monoclinic P21/c ZrO2 co-doped with Mg (6.25%) and Nb (12.5%) on the cation sublattice, cell and ions relaxed to zero stress, single Zr26Nb4Mg2O64 SQS cell
functional: DFT-LDA
remark: not checked against measurements
average high-frequency dielectric constant ε_∞: 5.41

a-In-Ga-O (cation ratio In:Ga = 2:1), In atom (neighbours O at 2.09, 2.15, 2.16, 2.23 and 2.27 Å; nearest metal Ga at 3.12 Å; 3.55 Å from the defect) at an O vacancy (charge +2; the missing O was bonded to 2 In and 1 Ga; nearest metals Ga at 2.0 Å, In at 2.2 Å, In at 2.6 Å, In at 3.0 Å and Ga at 3.4 Å)
functional: r²SCAN
remark: such values missed their lab check, which had only other elements; a learned potential made the glass
¹¹⁵In NMR quadrupolar coupling parameter C_Q: -224 MHz
quadrupolar asymmetry parameter η_Q: 0.67

amorphous In-Ga-Zn oxide (In:Ga:Zn = 2:3:1), O atom (bonded to 1 In and 2 Ga; 3.74 Å from the defect) at interstitial H (charge -1; as H on metal; nearest metals In at 2.0 Å, In at 2.0 Å, Ga at 2.6 Å, Zn at 3.2 Å and In at 3.3 Å)
functional: r²SCAN
remark: such values missed their lab check; a learned potential made the glass; usually not the lowest form at this charge
¹⁷O quadrupolar coupling constant C_Q: 6.24 MHz
quadrupolar asymmetry parameter η_Q: 0.33

C_O defect near the interface between amorphous SiO2 and the amorphous InGaZnO4 beneath it, 1.7 angstroms inside the InGaZnO4 (amorphous) from interface 1
functional: TASK
remark: one site in one model; a metastable level in HSE06; the glass itself may hold the carrier; includes a wider rearrangement of the stack; the same calculation in HSE06 missed its lab check
E_t − E_v (+3/+2), a-InGaZnO4: 1.50 eV
E_t − E_v (+2/+1), a-InGaZnO4: 1.97 eV

a-In-Ga-O (cation ratio In:Ga = 1:5), O atom (bonded to 3 Ga; 2.77 Å from the defect) at an O vacancy (charge 0; the missing O was bonded to 3 Ga; nearest metals Ga at 1.5 Å, Ga at 1.7 Å, Ga at 1.9 Å, Ga at 3.6 Å and Ga at 3.6 Å)
functional: HSE06 on r²SCAN geometries
remark: such values missed their lab check; a learned potential made the glass; the sign means little, as η is near 1
¹⁷O quadrupolar coupling constant C_Q: 4.71 MHz

wurtzite AlN (P6_3mc, hexagonal), germanium–hydrogen complex (Ge_Al–H_i), charge 0, Cs symmetry, local vibrational mode: the 2nd highest of 3
functional: r²SCAN
KE(defect H)/KE(mode): 0.97
angle of the mode eigenvector to the crystallographic c axis at the defect's hydrogen atom: 89 deg

monoclinic HfO2 (P21/c), Pb on Hf's site, charge -1, spin 1/2, about C1 symmetry, nucleus: Hf with 7 O at 1.99 to 2.25 Å, 3.93 Å from the atom with the most spin
functional: PBEsol on HSE06 geometries
remark: this charge is never the stable one
Voronoi atomic spin population ρ: 0.009 electrons

W(110), with half a layer of O in threefold hollows (2×1), after adsorbing 21.2 F per nm², reaction F(g) → F(surface), 1.13 nm² cell
functional: r²SCAN+rVV10
remark: this method missed its lab check; a rebuilt layer, which a real surface needn't reach
avg. reaction energy, zero to current coverage: -4.33 eV

H2* → 2 H* on acac-precovered Mo(321) (2.4 acac/nm²), 1.67 nm² cell, acac: acetylacetonate
functional: harmonic transition-state theory on RPBE//rev-vdW-DF2
log10 k_b (s⁻¹ per site, unit coverages) at 300 °C: 3.9
log₁₀ of the reaction probability per gas-surface collision at 300 °C, without blocking by the layer: -0.8

HfSiO4 (I41/amd), N on O's site next to Ti on Hf's site, charge 0, spin 1/2, about Cs symmetry, nucleus: O with 1 Si at 1.64 Å, 1 Ti at 2.02 Å and 1 Hf at 2.30 Å, 2.91 Å from the atom with the most spin, mean of 2 alike
functional: HSE
¹⁷O Fermi contact term: -3.74 MHz
anisotropic part b of the ¹⁷O hyperfine interaction (A∥ = a_iso + 2b): -2.57 MHz
eQV_zz/h at the ¹⁷O nucleus: -3.42 MHz
electric field gradient asymmetry parameter: 0.68
Voronoi atomic spin population ρ: 0.015 electrons
s-projected spin magnetization within the atom's PAW sphere: 0.001 electrons

a-InGaZnO (In:Ga:Zn = 3:2:1), H atom (neighbours Zn at 1.85 Å (which has 3 O), In at 1.90 Å (4 O); nearest O at 2.71 and 2.71 Å) at an O vacancy holding one H (charge +1; as H on metal; the missing O was bonded to 1 In, 1 Ga and 2 Zn; nearest metals In at 2.0 Å, Zn at 2.1 Å, Zn at 2.3 Å, Ga at 2.5 Å and In at 3.6 Å)
functional: LAK on r²SCAN geometries
remark: such values missed their lab check, which had only other elements; a learned potential made the glass; includes a lasting rearrangement of the glass
²H quadrupole coupling C_Q (eQV_zz/h): 0.043 MHz
quadrupolar asymmetry parameter η_Q: 0.22

protonolysis reaction VOCl3(g) + N2H4(g) → VO(NH2NH)Cl2(g) + HCl(g)
functional: transition-state theory with Eckart tunneling on ωB97M-V//ωB97X-D3(BJ)
remark: this method missed its lab check on rates; overstated, as the saddle lies below the reactants
log10 of the ratio of reaction rate to collision rate at 100 °C in the high-pressure limit: -4.2
log10 of the ratio of reaction rate to collision rate at 200 °C in the high-pressure limit: -4.6
log10 of the ratio of reaction rate to collision rate at 300 °C in the high-pressure limit: -4.8
log10 of the ratio of reaction rate to collision rate at 400 °C in the high-pressure limit: -5.0

Si2N2O (Cmc21), Bi on Si's site, charge -2, spin 1/2, about C1 symmetry, nucleus: O with 1 Si at 1.60 Å and 1 Bi at 2.08 Å, 2.08 Å from the atom with the most spin
functional: r²SCAN on HSE06 geometries
remark: this charge is never the stable one; in a test radical the isotropic part was over 25% off the all-electron value
¹⁷O Fermi contact term: -3.08 MHz
anisotropic part b of the ¹⁷O hyperfine interaction (A∥ = a_iso + 2b): -5.98 MHz

reaction Ni(iPr-amd)2* + H* → Ni(iPr-amd)* + HiPr-amd* on Al-terminated NiAl(100), HiPr-amd: N,N'-diisopropylacetamidine, iPr-amd: N,N'-diisopropylacetamidinate
functional: r²SCAN+rVV10//rev-vdW-DF2
remark: the same calculation in rev-vdW-DF2 missed its lab check; an adsorbed state has a lower form, perhaps behind a barrier; the path may rise further; a lower minimum lies just before the saddle; only an estimate, as no saddle converged; the top lies below the separated reactants or products
E_a relative to separately adsorbed reactants: -0.99 eV

I elimination from cyclo[CH(SiI)CHCHCHCH]* to cyclo[CH(Si)CHCHCHCH]* + I* on C49-TiSi2(021) with Si termination (axes a < c < b)
functional: optB88-vdW//rev-vdW-DF2
remark: not checked against measurements
ΔE_rxn (species adsorbed separately): -0.40 eV

polar Pca2_1 ZrO2(001) slab between the (110) faces of two molybdenum electrodes shorted together, 8 cation planes thick, bcc Mo strained to fit the film, abrupt single-domain model, polarization counted from cubic fluorite, with 1/2 O removed for each outermost cation at its top interface, at the bottom electrode
functional: LDA on r²SCAN+rVV10 geometries
remark: the same calculation in r2SCAN+rVV10 missed its lab check; includes any change in the interface's bonding
change in electron barrier height on polarisation reversal (pointing away from the electrode minus towards it): -0.02 eV

zinc at the Mo(110)//bcc Ta(110) coincidence interphase boundary, solute coverage 1 atom per 0.63 nm², 9:8 coincidence cell, 19.5° rotation, Ta strained 1.1% and 1.1%
functional: GGA-PBEsol
remark: the same calculation in r2SCAN missed its lab check; an idealized interface, with no sites tried inside the Ta; an atom of the conductor has entered the other material
Rice-Wang change in work of separation per solute atom, solute on the Mo fracture surface (negative if embrittling): -1.56 eV

grain-boundary diffusion of Ta along the (11-22)[1-100] symmetric tilt boundary of hcp Ru
functional: RPBE
remark: the same calculation in r2SCAN missed its lab check
E_m of the Ta–vacancy complex on Ru sites, ∥ [1-100]: 1.96 eV
E_m of the Ta–vacancy complex on Ru sites, ∥ [11-2-3]: 1.45 eV

sapphire (Al2O3), gallium–lanthanum complex (Ga_Al–La_Al), charge +2, spin 1, about C1 symmetry, nucleus: O with 3 Al at 1.86 to 1.95 Å, 1 O at 2.11 Å and 1 La at 2.23 Å, 5.31 Å from the atom with the most spin
functional: r²SCAN on HSE06 geometries
remark: in a test radical the isotropic part was over 25% off the all-electron value
¹⁷O Fermi contact term: -38.8 MHz
anisotropic part b of the ¹⁷O hyperfine interaction (A∥ = a_iso + 2b): -27.1 MHz

clean β-Mo2N(001), ordered monolayer of the thiol C8H18S (R-SH → RS* + ½ H2, R = octyl), 5.54 molecules per square nanometre, with 1 in the computational cell
functional: r²SCAN+rVV10 on rev-vdW-DF2 geometries
remark: not checked against measurements; r2SCAN+rVV10's magnetism here may be an artefact
bare-substrate work function: 3.81 eV

monoclinic HfO2(010) film with W(110) top and bottom electrodes and 5.6 × 10¹⁴ cm⁻² of extra oxygen, added Si atom (bonded to 3 O at 1.64 to 1.73 Å and 1 W at 2.68 Å; 2.0 Å into the monoclinic HfO2(010) from the electrode's outer plane) at Si on Hf's site (2.0 Å into the monoclinic HfO2(010) from the electrode's outer plane) in a stack
functional: r²SCAN
remark: one small model of the interface; includes a wider rearrangement of the stack
ground-state QTAIM charge of Si: 2.31 e
electron gain on the core-hole atom in bands within about 1 eV of the Fermi level: 0.04

hydroxylated (101) face of α-cristobalite SiO2 with 4.9 OH nm⁻² present as single silanols, band of the Si-O stretch of OH bonded to Si (mixed with the motion of the slab's own bonds; the higher in wavenumber of 2 such; 2 modes per cell) at the reacting site after the step O-SiMe3* + HfCl4 → O-HfCl3* + SiMe3Cl (earlier: SiMe3(NMe2) binds at O-H and loses NMe2 as HNMe2), 1.6 nm² surface cell
functional: r²SCAN+rVV10
remark: the product may have lower forms
average length of the bonds undergoing the stretching vibration: 1.615 Å
axial component of the bond's Cartesian interatomic force constant: 28.7 eV/Å²
contribution of the assigned motion to the band: 69 %

a-TiO2, reaction Ti-O + HCl → Ti-Cl + H-O of one molecule with one Ti-O bond, single reaction site picked for a low TS: breaking bond 1.92 Å, first shell of attacked Ti 5 O, first shell of leaving O 3 Ti, angles to the bond at leaving atom 101° and 131°
functional: r²SCAN+rVV10
remark: not checked against measurements; a learned potential made the glass; the search is unsure in glasses with a metal
pre-reactive complex energy relative to the separated reactants (free molecule and empty glass): 0.28 eV

reaction IrCp(CO)2(g) + 5/2 NH3(g) → Ir(s) + 5/2 C2H4(g) + 2 CO(g) + 5/4 H2(g) + 5/4 N2(g)
functional: ωB97M-V with measured sublimation enthalpies
remark: this method missed its lab check
enthalpy change of the reaction at 298 K: 2.12 eV

pre-reactive complex in the gas-phase reaction of RhCl3 with (CH3)3CNH2 forming Rh((CH3)3CNH)Cl2 and HCl, total electron spin 0
functional: ωB97M-V//ωB97X-D3(BJ)
remark: not checked against measurements; a ground state's spin is unsure
ΔH(298 K) relative to separated reactants: -187.0 kJ/mol

W(110)/a-SiO2/W(110) stack with 1.8 extra O atoms per nm², O atom (bonded to 2 Si at 1.62 to 1.65 Å with an angle of 141°; 1.9 Å from the defect's centre; 3.3 Å into the amorphous SiO2 from the electrode's outer plane) at an O vacancy (1.7 Å into the amorphous SiO2 from the electrode's outer plane) in a stack
functional: PBEsol ΔSCF on r²SCAN geometries
remark: atoms' shifts narrowly missed their lab check; one small model of the interface; the stack has a lower, rebuilt form
change in the same atom's O 1s binding energy on introducing the defect: -0.69 eV
O 1s ΔBE, initial-state part (with defect minus without, same atom): -0.17 eV
O 1s chemical shift due to final-state effects, relative to the same atom in the defect-free system: -0.52 eV

bixbyite In2O3, nitrogen–tin complex (N_O–Sn_In), charge +1, spin 1/2, on the In site with 6 O at a mean 2.18 Å, about C1 symmetry, nucleus: In with 5 O at 2.13 to 2.33 Å and 1 N at 2.22 Å, 2.22 Å from the atom with the most spin
functional: PBEsol on HSE06 geometries
remark: the sign means little, as η is near 1
quadrupolar coupling constant C_Q of ¹¹⁵In: -76.9 MHz

reaction Ni(CH2CHCH2)(Cp)* → Ni(CH2CCH2)(Cp)* + H* on Ni-terminated δ-Ni2Si(100) (axes b < a < c) precovered with 13.4 Si per nm², supercell area of 1.05 nm²
functional: r²SCAN+rVV10//rev-vdW-DF2
remark: the same calculation in rev-vdW-DF2 missed its lab check on clean surfaces' barriers; the surface itself rearranges; it binds differently on the clean surface
change in apparent activation energy relative to the clean surface, both measured from the gas phase: 2.11 eV

wurtzite GaN (P6_3mc, hexagonal), boron–beryllium complex (B_Ga–Be_i), +1 charge state, S = 1/2, symmetry close to Cs
functional: HSE
remark: this charge is never the stable one
N↑ − N↓ summed over all B atoms: 0.50 electrons
N↑ − N↓ summed over all Be atoms: 0.02 electrons
N↑ − N↓ summed over all Ga atoms: 0.18 electrons
N↑ − N↓ summed over all N atoms: 0.30 electrons

CoSi2 (Fm-3m), free-standing 1.24 nm thick (100) film, 9 atomic layers, both faces Si-terminated, with 7.1 O atoms/nm² adsorbed in an ordered layer on the top face, 300 K, current along [011]
functional: r²SCAN
remark: not checked against measurements; magnetic here, unlike the bulk, perhaps spuriously
width-normalized ballistic conductance at ΔE_F = -0.2 eV: 9.77 G₀/nm
width-normalized ballistic conductance at ΔE_F = -0.1 eV: 9.54 G₀/nm
width-normalized ballistic conductance at ΔE_F = +0.1 eV: 8.43 G₀/nm
width-normalized ballistic conductance at ΔE_F = +0.2 eV: 8.02 G₀/nm

bare InP(110), etch step *InCl2 + Cl2(g) → *InCl2-Cl + Cl (on 1 P), where Cl is shared with In (Cl2 splitting its Cl-Cl bond; once the site has reacted with 2 Cl2), 1.47 nm² cell
functional: RPBE//r²SCAN+rVV10
remark: not checked against measurements; the reference surface relaxed to a lower form
ΔE from the separated reactants to the product: -2.14 eV

2H-WS2 (P63/mmc), C on S's site next to N on S's site, 2H polytype, at the measured lattice, charge -1, C3v symmetry
functional: HSE
C-N bond distance at the defect site: 1.611 Å